| formula | symmetry | functional | remark | mixing enthalpy with respect to P-1 Na4MoN2O2 and P-1 Na4MoN2S2 [meV/atom] |
|---|---|---|---|---|
| Na4MoN2SO | P1 | GGA-PBEsol | doubtful: the cell and its end members may not have kept one structure | 7.256 |